First-principles data

formula; space group; theory; V_zz at the O nucleus [×10²¹ V/m²]; EFG asymmetry (O); magnitude of the O quadrupole coupling constant [MHz]; highest-frequency O NQR line [MHz]
FePtSbO6; P-31c; r2SCAN+U; -13.9; 0.31; 8.61; 2.53